Computed values

1. thiophene adsorbed on Mo(110), with half a layer of O in threefold hollows (2×1), coverage 0.89 per nm², intact: rev-vdW-DF2 shortest bond from adsorbate S to surface Mo 2.74 Å
2. BuSH adsorbed on bare β-Mo2N(001), coverage 0.69 per nm², intact: rev-vdW-DF2 (remark: the surface is metastable, as it has a lower form; at best metastable, as a reacted form is lower in r2SCAN+rVV10) shortest bond from adsorbate S to surface Mo 2.51 Å